Formula, Space group, System, Method, Magnetic moment [Bohr magnetons per atom]
V2Cu3Pd3, Fmmm, -, r²SCAN+rVV10, 0.7
Cu4O3, I41/amd, -1.5% uniaxial strain along [100], HSE06, 0.3